Computed values

In-Ga-Zn oxide (amorphous, 2:1:3 metal atomic ratio), O atom (bonded to 1 In and 2 Zn at 1.84 to 2.11 Å), quenched, defect-free, sample ID 2 by LAK on r2SCAN geometries (remark: such values missed their lab check; a learned potential made the glass) -> quadrupole coupling C_Q of ¹⁷O 3.70 MHz
In-Zn-O in the amorphous phase (In:Zn at. ratio 1:1), O atom (bonded to 1 In and 3 Zn; 2.67 Å from the defect) at interstitial H (charge -1; as H on metal; nearest metals Zn at 1.7 Å, In at 1.8 Å, Zn at 2.7 Å, Zn at 2.8 Å and Zn at 2.8 Å) by LAK on r2SCAN geometries (remark: such values missed their lab check; a learned potential made the glass; usually not the lowest form at this charge) -> quadrupole coupling C_Q of ¹⁷O 2.40 MHz
amorphous In-Ga-Zn oxide (In:Ga:Zn = 1:3:6), O atom (bonded to 1 Ga and 3 Zn; 2.94 Å from the defect) at an O vacancy holding one H (charge -1; as H on metal; the missing O was bonded to 1 Ga and 2 Zn; nearest metals Ga at 1.5 Å, Zn at 1.7 Å, Zn at 1.8 Å, Zn at 2.7 Å and Ga at 3.3 Å) by LAK on r2SCAN geometries (remark: such values missed their lab check; a learned potential made the glass; metals trap two of the electrons, and in HSE06 such forms are almost never as stable as charge +1) -> quadrupole coupling C_Q of ¹⁷O -2.30 MHz
amorphous InGaZnO4 of low density (4.75 g/cm³), O atom (bonded to 1 In, 1 Ga and 1 Zn at 1.86 to 2.08 Å), defect-free, quenched sample 4 by r2SCAN (remark: such values missed their lab check; a learned potential made the glass) -> quadrupole coupling C_Q of ¹⁷O 4.86 MHz, field-gradient asymmetry η 0.40
In-Ga-Zn oxide (amorphous, 2:1:1 metal atomic ratio), O atom (bonded to 1 In and 2 Ga; 3.25 Å from the defect) at an O vacancy (charge 0; the missing O was bonded to 3 In; nearest metals In at 1.7 Å, In at 1.9 Å, In at 2.3 Å, In at 3.1 Å and Ga at 3.3 Å) by r2SCAN (remark: such values missed their lab check; a learned potential made the glass) -> quadrupole coupling C_Q of ¹⁷O 4.17 MHz, field-gradient asymmetry η 0.55
In-Ga-Zn oxide (amorphous, 1:2:1 metal atomic ratio), O atom (bonded to 2 In and 1 Ga; 2.92 Å from the defect) at an O vacancy holding one H (charge +1; as H on metal; the missing O was bonded to 1 In, 2 Ga and 1 Zn; nearest metals Ga at 1.8 Å, Ga at 2.1 Å, In at 2.2 Å, Zn at 2.4 Å and Zn at 3.6 Å) by LAK on r2SCAN geometries (remark: such values missed their lab check; a learned potential made the glass) -> quadrupole coupling C_Q of ¹⁷O 3.92 MHz
In-Ga-Zn oxide (amorphous, 2:3:1 metal atomic ratio), O atom (bonded to 2 In, 1 Ga and 1 Zn; 3.09 Å from the defect) at an O vacancy (charge +2; the missing O was bonded to 1 In, 1 Ga and 1 Zn; nearest metals In at 2.8 Å, Zn at 2.9 Å, Ga at 3.1 Å, In at 3.3 Å and Ga at 3.5 Å) by HSE06 on r2SCAN geometries (remark: such values missed their lab check; a learned potential made the glass; includes a lasting rearrangement of the glass) -> quadrupole coupling C_Q of ¹⁷O -1.96 MHz
In-Zn-O in the amorphous phase (In:Zn at. ratio 2:1), O atom (bonded to 1 In and 2 Zn; 3.97 Å from the defect) at an O vacancy holding one H (charge +1; as H on metal; the missing O was bonded to 3 In and 1 Zn; nearest metals Zn at 2.2 Å, In at 2.2 Å, In at 2.3 Å, In at 2.3 Å and Zn at 3.4 Å) by r2SCAN (remark: such values missed their lab check; a learned potential made the glass) -> quadrupole coupling C_Q of ¹⁷O 3.99 MHz, field-gradient asymmetry η 0.54
In-Ga-Zn oxide (amorphous, 1:4:1 metal atomic ratio), O atom (bonded to 1 In and 2 Ga; 2.68 Å from the defect) at interstitial H (charge +1; as a hydroxyl; nearest metals In at 2.4 Å, Ga at 2.5 Å, Ga at 2.6 Å, Ga at 2.8 Å and Ga at 3.0 Å) by r2SCAN (remark: such values missed their lab check; a learned potential made the glass) -> quadrupole coupling C_Q of ¹⁷O 5.78 MHz, field-gradient asymmetry η 0.29
In-Ga-Zn oxide (amorphous, 3:1:2 metal atomic ratio), O atom (bonded to 2 In and 2 Zn at 1.98 to 2.17 Å), quenched, defect-free, sample ID 3 by r2SCAN with semicore states (remark: such values missed their lab check; a learned potential made the glass) -> quadrupole coupling C_Q of ¹⁷O -2.78 MHz
In-Ga-O in the amorphous phase (In:Ga at. ratio 3:1), O atom (bonded to 1 In and 2 Ga; 2.74 Å from the defect) at an O vacancy (charge +2; the missing O was bonded to 2 In and 1 Ga; nearest metals In at 2.4 Å, In at 2.5 Å, Ga at 3.0 Å, In at 3.2 Å and Ga at 3.4 Å) by HSE06 on r2SCAN geometries (remark: such values missed their lab check; a learned potential made the glass) -> quadrupole coupling C_Q of ¹⁷O 5.23 MHz
In-Ga-Zn oxide (amorphous, 1:1:4 metal atomic ratio), O atom (neighbours Zn at 1.91 Å (which has 4 O), Zn at 1.93 Å (4 O), Zn at 2.02 Å (3 O), Zn at 2.14 Å (3 O); 2.83 Å from the defect) at an O vacancy (charge 0; the missing O was bonded to 4 Zn; nearest metals Zn at 1.7 Å, Zn at 1.9 Å, Zn at 1.9 Å, Zn at 3.0 Å and In at 3.4 Å) by LAK on r2SCAN geometries (remark: such values missed their lab check; a learned potential made the glass; the sign means little, as η is near 1) -> quadrupole coupling C_Q of ¹⁷O 2.14 MHz, field-gradient asymmetry η 0.90
In-Ga-O in the amorphous phase (In:Ga at. ratio 1:1), O atom (bonded to 3 In and 1 Ga at 2.06 to 2.22 Å), quenched, defect-free, sample ID 4 by LAK on r2SCAN geometries (remark: such values missed their lab check; a learned potential made the glass) -> quadrupole coupling C_Q of ¹⁷O 1.42 MHz
amorphous In-Zn oxide (In:Zn = 1:5), O atom (bonded to 1 In and 3 Zn at 1.90 to 2.22 Å), defect-free, quenched sample 1 by r2SCAN with semicore states (remark: such values missed their lab check; a learned potential made the glass; the sign means little, as η is near 1) -> quadrupole coupling C_Q of ¹⁷O 2.91 MHz
In-Ga-Zn oxide (amorphous, 5:1:3 metal atomic ratio), O atom (bonded to 2 In and 2 Zn at 1.91 to 2.35 Å), quenched, defect-free, sample ID 1 by LAK on r2SCAN geometries (remark: such values missed their lab check; a learned potential made the glass) -> quadrupole coupling C_Q of ¹⁷O 3.25 MHz
In-Zn-O in the amorphous phase (In:Zn at. ratio 1:2), O atom (bonded to 2 In and 2 Zn; 2.72 Å from the defect) at an O vacancy holding one H (charge +1; as H on metal; the missing O was bonded to 2 In and 2 Zn; nearest metals Zn at 1.9 Å, In at 2.1 Å, In at 2.3 Å, Zn at 2.9 Å and Zn at 3.5 Å) by LAK on r2SCAN geometries (remark: such values missed their lab check; a learned potential made the glass) -> quadrupole coupling C_Q of ¹⁷O -1.81 MHz
In-Zn-O in the amorphous phase (In:Zn at. ratio 5:1), O atom (bonded to 3 In; to 4 In without the defect; 3.26 Å from the defect) at an O vacancy holding one H (charge -1; as H on metal; the missing O was bonded to 3 In; nearest metals In at 1.9 Å, In at 2.0 Å, In at 2.4 Å, In at 2.7 Å and Zn at 4.0 Å) by LAK on r2SCAN geometries (remark: such values missed their lab check; a learned potential made the glass; the structure isn't a minimum in HSE06; it may ionize in a larger cell; metals trap two of the electrons, and in HSE06 such forms are almost never as stable as charge +1; the sign means little, as η is near 1) -> quadrupole coupling C_Q of ¹⁷O -4.31 MHz
In-Ga-Zn oxide (amorphous, 2:2:1 metal atomic ratio), O atom (bonded to 2 In and 2 Zn; 3.15 Å from the defect) at interstitial H (charge -1; as a hydroxyl; nearest metals Zn at 2.5 Å, In at 2.6 Å, In at 2.6 Å, Zn at 2.9 Å and Ga at 3.0 Å) by LAK on r2SCAN geometries (remark: such values missed their lab check; a learned potential made the glass; metals trap two of the electrons, and in HSE06 such forms are almost never as stable as charge +1; includes a lasting rearrangement of the glass) -> quadrupole coupling C_Q of ¹⁷O 2.95 MHz
In-Ga-Zn oxide (amorphous, 4:2:3 metal atomic ratio), O atom (bonded to 1 Ga and 3 Zn at 1.86 to 2.15 Å), quenched, defect-free, sample ID 4 by r2SCAN with semicore states (remark: such values missed their lab check; a learned potential made the glass; the sign means little, as η is near 1) -> quadrupole coupling C_Q of ¹⁷O 2.10 MHz
amorphous In-Ga-Zn oxide (In:Ga:Zn = 1:3:2), O atom (bonded to 1 In, 1 Ga and 1 Zn at 1.83 to 2.19 Å), defect-free, quenched sample 5 by LAK on r2SCAN geometries (remark: such values missed their lab check; a learned potential made the glass) -> quadrupole coupling C_Q of ¹⁷O 5.42 MHz
In-Ga-Zn oxide (amorphous, 5:1:6 metal atomic ratio), O atom (bonded to 1 In and 2 Zn; 2.84 Å from the defect) at an O vacancy (charge 0; the missing O was bonded to 4 In; nearest metals In at 1.5 Å, In at 2.1 Å, In at 2.2 Å, In at 2.6 Å and Zn at 3.7 Å) by r2SCAN (remark: such values missed their lab check; a learned potential made the glass) -> quadrupole coupling C_Q of ¹⁷O -5.74 MHz, field-gradient asymmetry η 0.42
In-Ga-Zn oxide (amorphous, 2:1:2 metal atomic ratio), O atom (bonded to 1 In, 1 Ga and 1 Zn; 3.34 Å from the defect) at an O vacancy holding two H (charge +2; as one H on metal and a hydroxyl; the missing O was bonded to 2 In, 1 Ga and 1 Zn; nearest metals Zn at 1.9 Å, In at 2.2 Å, Ga at 2.4 Å, In at 2.6 Å and Zn at 3.2 Å) by HSE06 on r2SCAN geometries (remark: such values missed their lab check; a learned potential made the glass) -> quadrupole coupling C_Q of ¹⁷O 4.64 MHz
Ga-Zn-O in the amorphous phase (Ga:Zn at. ratio 1:5), O atom (bonded to 2 Ga and 1 Zn; 2.76 Å from the defect) at an O vacancy (charge 0; the missing O was bonded to 2 Ga and 1 Zn; nearest metals Ga at 1.4 Å, Ga at 1.6 Å, Zn at 1.7 Å, Zn at 3.3 Å and Zn at 3.4 Å) by LAK on r2SCAN geometries (remark: such values missed their lab check; a learned potential made the glass) -> quadrupole coupling C_Q of ¹⁷O 4.71 MHz
Ga2O3 (amorphous), O atom (bonded to 3 Ga; 3.04 Å from the defect) at an O vacancy holding one H (charge -1; as H on metal; the missing O was bonded to 3 Ga; nearest metals Ga at 1.6 Å, Ga at 1.9 Å, Ga at 2.4 Å, Ga at 3.2 Å and Ga at 3.5 Å) by r2SCAN (remark: such values missed their lab check; a learned potential made the glass; metals trap two of the electrons, and in HSE06 such forms are almost never as stable as charge +1) -> quadrupole coupling C_Q of ¹⁷O 5.40 MHz, field-gradient asymmetry η 0.74